Computed values

formula & space group & functional & average distance between each O atom and its closest neighbour [Å] & average distance between each S atom and its closest neighbour [Å] \\
\hline
Li$_{2}$H$_{6}$S$_{3}$O & Cm & HSE06+D3 & 0.962 & 1.355 \\